Simulation summary

When cobalt in fcc copper at the (111)/(-1-15)[1-10] asymmetric tilt boundary (Σ = 9) (areal solute density 1/1.00 nm⁻²) is calculated with RPBE (remark: the same calculation in r2SCAN missed its lab check), the ΔE_seg for the most stable segregation site, bulk Cu substitutional reference (negative = attractive) is 0.03 eV.
When Al at the CSL interface of Cu(111) with two graphene layers (interfacial area of 0.66 nm² per solute, 12:13 surface-cell matching, rotated 16.1°, strains of -1.5% and -1.5% applied to the graphene) is calculated with r2SCAN+rVV10 (remark: not checked against measurements; an idealized interface, with no sites tried inside the graphene), the ΔE_seg for the most stable segregation site, bulk Cu substitutional reference (negative = attractive) is -0.08 eV.
When Co at the coincidence interface of Cu(111) with N-terminated WC-type TaN(0001) (substituting on the most compressed Cu site, one solute atom per 0.66 nm², matched at 4:3 surface cells, rotated by 30°, TaN strained by -0.6% and -0.6%) is calculated with DFT (r2SCAN) (remark: not checked against measurements; an idealized interface, with no sites tried inside the TaN), the ΔE_seg (bulk Cu substitutional reference, negative = exothermic segregation) is -0.04 eV.
When Cl at the Cu(111)/N-terminated wurtzite AlN(000-1) coincidence interface (1 solute per 0.72 nm², 13:9 surface unit cell match, twist angle 13.9°, AlN strain -2.2% and -2.2%) is calculated with RPBE (remark: not checked against measurements; an idealized interface, with no sites tried inside the AlN), the ΔE_seg for the most stable segregation site, bulk Cu substitutional reference (negative = attractive) is -1.21 eV.
We ran DFT (r2SCAN) on niobium at the coincidence-lattice interface of copper (111) with the (0001) face of β-phase Si3N4 (substituting on the most compressed Cu site, one solute atom per 0.50 nm², matched at 9:1 surface cells, rotated by 0°, Si3N4 strained by -0.3% and -0.3%) (remark: not checked against measurements; an idealized interface, with no sites tried inside the Si3N4) and found that its ΔE_seg (bulk Cu substitutional reference, negative = exothermic segregation) is 0.21 eV.
When Ta at the coincidence interface of Cu(111) with Si-terminated 3C-SiC(111) (one solute atom per 0.72 nm², matched at 13:9 surface cells, rotated by 13.9°, SiC strained by -1.4% and -1.4%) is calculated with DFT (PBEsol) (remark: not checked against measurements; an idealized interface, with no sites tried inside the SiC), the ΔE_seg for the most stable segregation site, bulk Cu substitutional reference (negative = attractive) is -1.03 eV.
When Bi segregant at the N-terminated Cu(111)/TiN(111) coincidence interface (1 solute per 0.66 nm², 4:3 surface unit cell match, twist angle 30°, TiN strain -2.4% and -2.4%) is calculated with RPBE (remark: not checked against measurements; an idealized interface, with no sites tried inside the TiN), the ΔE_seg for the most stable segregation site, bulk Cu substitutional reference (negative = attractive) is 0.05 eV.
When Ru segregant at the Al-terminated Cu(111)/α-Al2O3(0001) coincidence interface (solute occupying an Cu site 1.7 Å from the interface plane, one per 0.72 nm², surface cells matched 13:4, rotated by 13.9°, Al2O3 strained -4.2% and -4.2%) is calculated with DFT (r2SCAN) (remark: not checked against measurements; an idealized interface, with no sites tried inside the Al2O3; the cell's two interfaces act on each other across the thin layer), the ΔE_seg (bulk Cu substitutional reference, negative = exothermic segregation) is 0.18 eV.